Compound & Space group & Case & Functional & net spin moment [μB per atom] \\
\hline
Ni$_4$Cu$_3$Zn (100) & I4/mmm, No. 139 & 4.0 Å film & r2SCAN meta-GGA & 0.22 \\